Formula; System; Functional; Remark; Result
one Ca atom on free-standing monolayer 1T-HfSe2 with one Se vacancy in the upper face; at the transition state for passing through; r2SCAN+rVV10; -; "height above the sheet's mid-plane -0.07 Å; Bader charge of Ca 1.39 e; shortest Ca-Se distance 2.60 Å; shortest Ca-Hf distance 3.05 Å; deformation energy of the sheet 3.89 eV"
single Cs atom on free-standing ML 1H-WS2 with an in-plane S divacancy, both vacancies in the top face at adjacent sites; adsorbed from below; r2SCAN+rVV10; this method missed its lab check; height above the sheet's mid-plane -4.42 Å
lone iron adatom on suspended monolayer 1H-MoSe2 with one Mo and three of its coordinating Se atoms missing, cut from the upper surface; adsorbed from below; r2SCAN+rVV10; this method missed its lab check; height above the sheet's mid-plane -0.16 Å
lone F atom on monolayer h-BN (free-standing) with an SW (5-7-7-5) defect; defect relaxes to a structure with nonequivalent sides, one referred to as upper, at the TS for threading through; r2SCAN+rVV10; "bonds of the sheet break open; the atom heals the defect"; "height above the sheet's mid-plane 0.03 Å; Bader charge of F -0.90 e; magnetic moment in the PAW sphere of F 0.02 μB; shortest distance from the guest F to the sheet's B 1.33 Å; largest displacement of an atom of the sheet 1.03 Å; deformation energy of the sheet 4.45 eV"